Calculated properties

* isolated slab with 6 metal-atom layers built from bulk P21/c Hf₀.₅Zr₀.₅O₂ in the (001) orientation, Hf and Zr planes in alternation, 2×1 cell, bare slab, 2 Lu substituted for Hf and 1 O vacancy per 53 Å² cell, dopants at mid-thickness: r²SCAN+rVV10 (remark: not checked against measurements) E_sol, Lu from bixbyite Lu₂O₃, monoclinic HfO₂ given off 0.542 eV per Lu
* polar orthorhombic (Pca21) Hf0.5Zr0.5O2 with Ba on 3.12% of the cation sites and compensating vacancies on 1.56% of the O sites, (111) film at -2% biaxial strain, one quasi-random Zr16Hf15BaO63 cell, uniform polarization reversal with the polar and spacer layers swapping roles: r²SCAN+rVV10 average anion displacement relative to the cations 0.549 Å, average effective charge carried by an anion during switching -1.96 e
* polar orthorhombic (Pca21) Hf₀.₅Zr₀.₅O₂ with Y on 3.12% of the cation sites and F on 1.56% of the anion sites, no applied stress, one quasirandom Zr₁₆Hf₁₅YO₆₃F supercell, single-domain homogeneous reversal, Pbcm-mediated, O crossing from one side of the cation planes to the other: PBEsol (remark: the same calculation in r2SCAN+rVV10 missed its lab check; real films switch at far lower fields) intrinsic Ec from the steepest slope of the path (forward) 15.8 MV/cm, intrinsic Ec from the steepest slope of the path (backward) 15.8 MV/cm
* amorphous InGaZnO₄, O atom (bonded to 3 In and 1 Ga; 3.87 Å from the defect) at interstitial H (charge +1; as a hydroxyl; nearest metals In at 2.5 Å, Zn at 2.5 Å, Zn at 2.5 Å, Ga at 2.8 Å and Zn at 3.1 Å): LAK on r²SCAN geometries (remark: such values missed their lab check; a learned potential made the glass) ¹⁷O quadrupolar coupling constant C_Q 1.74 MHz
* the reaction cyclo[CH(CH2CH3)CH2CH2CH2CH2]* → cyclo[C(CH2CH3)CH2CH2CH2CH2]* + H* on Ir(100): rev-vdW-DF2 r(C···H) of the scissile bond in the transition structure 1.53 Å, magnitude of the imaginary frequency at the transition state in the rigid-slab approximation 890 cm-1, net Bader charge of the adsorbate at the transition state 0.12 e, zero-point vibrational energy correction to the forward reaction barrier -0.14 eV
* a-Y₂Si₂O₇, one Kr atom: rev-vdW-DF2 on r²SCAN+rVV10 geometries (remark: not checked against measurements; a learned potential made the glass; in some cells a lower path may be missing, or counted from a lower form of the glass) median permeation barrier over 5 cells (highest point on the lowest-barrier path through the glass, relative to the free gas) 4.52 eV, median migration energy Em of 5 model cells (deepest site to the peak of the lowest-barrier path across the glass) 3.51 eV
* amorphous HfO₂ bearing 6.7 OH groups per square nanometer, Al atom (bonded to H and 2 C, and to O of the surface) of intact adsorbed AlHMe2, 0.84 nm⁻² coverage: r²SCAN ΔSCF on r²SCAN+rVV10 geometries (remark: not checked against measurements; one small patch, and a learned potential made the glass) core-level Al 2p3/2 binding-energy shift (relative to Al bonded to H and 2 C in gaseous AlHMe2) -2.80 eV, initial-state part of the Al 2p3/2 shift (relative to Al bonded to H and 2 C in gaseous AlHMe2) -1.16 eV, final-state (screening) part of the Al 2p3/2 shift (relative to Al bonded to H and 2 C in gaseous AlHMe2) -1.64 eV
* CoSi₂(111) (Si-terminated)/WC-type TaN(0001) (N-terminated) CSL interface with Mo in place of Co, one solute atom per 0.86 nm², with TaN strained -2.2% and -2.2% to fit a 7:12 surface-cell match at 10.9° rotation: RPBE (remark: the same calculation in r2SCAN missed its lab check; an idealized interface, with no sites tried inside the TaN; a lower structure may exist; the clean interface may be only metastable; the conductor would break within itself first; the fracture surfaces are metastable) ΔW_sep per solute atom (Rice-Wang), solute on the TaN fracture surface, negative for embrittlement 0.52 eV
* Ru(CH₂CHCH₂)₂ + H₂O → RuH(CH₂CHCH₂)₂(OH) (gas phase, oxidative addition): transition-state theory with Eckart tunneling on PW6B95-D3(BJ)//ωB97X-D3(BJ) (remark: the same calculation in ωB97M-V missed its lab check on rates; may be far slower at low pressure) log10 of the high-pressure-limit rate constant (cm³ molecule⁻¹ s⁻¹) at 100 °C -19.5, log10 of the high-pressure-limit rate constant (cm³ molecule⁻¹ s⁻¹) at 200 °C -18.3, log10 of the high-pressure-limit rate constant (cm³ molecule⁻¹ s⁻¹) at 300 °C -17.5, log10 of the high-pressure-limit rate constant (cm³ molecule⁻¹ s⁻¹) at 400 °C -16.9
* wurtzite-phase Ga₀.₆₇Sc₀.₃₃N (0001) layer between two grounded Al-terminated NiAl (001) contacts, 8 cation layers, cation-ordered alloy with the minority species in zigzag chains, CsCl-structured NiAl strained into lattice match with the film, sharp-interface monodomain model: LDA on r²SCAN+rVV10 geometries (remark: the same calculation in r2SCAN+rVV10 missed its lab check; includes any change in the interface's bonding) switching-induced shift of the electron injection barrier (P away from minus toward the electrode) -0.93 eV
* the reaction Mo((CH3)3CN)2(N(CH3)2)2* → Mo((CH3)3CN)(N(CH3)2)2* + (CH3)3CN* on Mo(321) precovered with 5.4 CH3 per nm², 1.67 nm² cell: harmonic transition-state theory on optB88-vdW//rev-vdW-DF2 (remark: the same calculation in rev-vdW-DF2 missed its lab check on clean surfaces' barriers; the barrier may be far too high, as the path may not begin at the reactant's lowest pose; the layer rearranges into a higher form than its reference, and a lower one may exist; the search may have missed a lower arrangement of the layer; no saddle was found on the path; may be too fast, as any rise to the separated fragments isn't counted) common logarithm of the reaction probability per surface collision from the gas phase at 300 °C, layer blocking not included -3.9
* Ge(110) with a single hydrogen atom chemisorbed on each first-layer germanium atom, etch step (*Ge)(*GeH)2Ge(OCH3) + H2O(g) → (*Ge)(*GeH)Ge(OCH3)(OH) + *GeH2 (H2O breaking the Ge-Ge chain bond), 1.36 nm² slab model: r²SCAN+rVV10 length of the new germanium–oxygen bond in the reaction product 1.81 Å, length of the new germanium–hydrogen bond in the reaction product 1.53 Å
* single Zr atom adsorbed on Nb(110): transition-state theory on PBEsol with r²SCAN+rVV10's prefactor (remark: the same calculation in r2SCAN+rVV10 missed its lab check on barriers) adatom hop rate per path along the easy diffusion direction at 25 °C 2e+09 s⁻¹, adatom hop rate per path along the easy diffusion direction at 100 °C 7.6e+09 s⁻¹, adatom hop rate per path along the easy diffusion direction at 250 °C 3.4e+10 s⁻¹
* cubic La₂O₃ (space group Ia3̄), Cl at an interstitial site (Clᵢ), using elemental reference phases for the atomic chemical potentials: HSE06 (remark: a lower state may be missing; the guest may have taken a host atom's site; not checked against measurements) defect formation energy at mid-gap 0.29 eV, equilibrium charge state for a mid-gap Fermi level -1 e, defect formation energy ΔHD,q (q = -1, EF = EV) 2.76 eV
* gaseous GeCl3(dmae), name: trichloro(2-dimethylaminoethoxy)germane: binary-encounter-Bethe (BEB) theory on G0W0 levels//ωB97X-D3(BJ) (remark: not checked against measurements) incident electron energy at maximum ionization cross section 73 eV
* gas-phase protolysis Ru(dmpd)2 + HI → Ru(dmpd)I + Hdmpd, Hdmpd: 2,4-dimethyl-1,3-pentadiene, dmpd: 2,4-dimethylpentadienyl: ωB97X-D3(BJ) length of the newly formed Ru–I bond in the first product 2.55 Å, Mayer bond order of the new Ru-I bond in the first product 0.96, Hirshfeld charge of Ru in the first product 0.33 e, length of the newly formed H–C bond in the second product 1.10 Å, Mayer bond order of the new H-C bond in the second product 0.96
* SiH2(NHtBu)2 adsorbed on bare Pd(111), coverage 0.61 per nm², reacted: split into SiC8H20N2 (on Pd) and 2 × H (on Pd), 2 Si-H bonds opened: r²SCAN+rVV10 shortest Si(adsorbate)-Pd(surface) bond length 2.27 Å, shortest N(adsorbate)-Pd(surface) bond length 2.25 Å, shortest H(adsorbate)-Pd(surface) bond length 1.76 Å
* dissociation step [Cd(CH₂N₅)(H₂O)₅]⁺ = [Cd(CH₂N₅)(OH)(H₂O)₄] + H⁺ (aqueous), ligand, in any protonation state: 5-aminotetrazolate: ωB97M-V/SMD//B3LYP-D4 with no outer waters and a literature proton hydration energy (remark: this method missed its lab check; the method's mean absolute error on like measurements is 4.1 log units) dissociation constant (pKa, 25 °C) 8.8, standard Gibbs free energy change for the reaction at 25 °C 50.2 kJ/mol
* O_i near the a-Al₂O₃/bixbyite In₂O₃(001) interface, 0.0 Å into the amorphous Al2O3 from interface 2, bonded to 1 Al + 1 In + 1 O at charge +2, bonded to 4 In at charge -2: HSE06 (remark: one site in one model; this method missed its lab check) isotropic part of the 17O hyperfine tensor at the atom with the largest spin, charge state +1 -59.3 MHz
* amorphous gallium zinc oxide with an atomic Ga:Zn ratio of 1:5, O atom (neighbours Ga at 1.85 Å (which has 4 O), Zn at 1.96 Å (3 O), Zn at 2.00 Å (4 O), Zn at 2.01 Å (4 O); 5.38 Å from the defect) at an O vacancy holding one H (charge 0; as H on metal; the missing O was bonded to 4 Zn; nearest metals Zn at 1.8 Å, Zn at 1.9 Å, Zn at 2.1 Å, Zn at 2.4 Å and Zn at 3.6 Å): HSE06 on r²SCAN geometries (remark: a learned potential made the glass; this form is never the stable one in HSE06) s-projected atomic spin population (PAW sphere) 0.006 electrons, p component of the local spin magnetization in the PAW sphere 0.046 electrons
* β-Si3N4(0001) with 6.0 NH2 and 6.0 NH per nm², band of the bend of CH bonded to two C and Ru (the 4th highest in wavenumber of 4 such; 5 modes per cell) at the reacting site after the step N-H* + RuCp2 → N-Ru(C5H5)* + CpH, 1.5 nm² cell: PBEsol (remark: not checked against measurements; the product may have lower forms) infrared intensity per cell for polarization perpendicular to the surface 26 km/mol
* reactant-side complex (gas-phase silylation, NiCl₂ + SiHCl₃ → Ni(SiCl₃)Cl + HCl), S = 1: ωB97X-D3(BJ) nickel–chlorine distance for the bond that the reaction cleaves 2.12 Å, Mayer bond index of the Ni-Cl bond that the reaction cleaves 0.97, hydrogen–silicon distance for the bond that the reaction cleaves 1.46 Å, Mayer bond index of the H-Si bond that the reaction cleaves 0.95, Ni-Si bond distance (bond that forms during the reaction) 3.60 Å, MBO(Ni–Si) for the bond formed during the reaction 0.00
* P21/c monoclinic phase of Hf₀.₅Zr₀.₅O₂ with Ti dopants occupying 12.5% of cation sites, on a (111) polar-phase template at +2% epitaxial strain, in its own energetically favored orientation, one Hf₁₄Zr₁₄Ti₄O₆₄ quasirandom configuration: r²SCAN+rVV10 (remark: not checked against measurements) energy relative to the polar o-phase (Pca2_1) film -13.8 meV per formula unit
* ordered Hf₀.₅Zr₀.₅O₂ (space group Pc), N–N complex (N_O–N_O), polar orthorhombic phase, Hf and Zr in alternate (001) planes, charge +3, spin 1/2, on the O site with 2 Hf and 1 Zr at a mean 2.11 Å and the O site with 2 Hf and 2 Zr at a mean 2.19 Å, about C1 symmetry, nucleus: O with 2 Zr at 2.14 to 2.31 Å and 2 Hf at 2.19 Å, 4.39 Å from the atom with the most spin: HSE06 ¹⁷O principal hyperfine coupling constant (smallest in magnitude) -1.63 MHz, intermediate-magnitude principal value of the ¹⁷O hyperfine tensor -1.70 MHz, ¹⁷O A-tensor eigenvalue of largest magnitude -5.25 MHz, core-polarization contribution to the ¹⁷O isotropic hyperfine coupling constant 0.90 MHz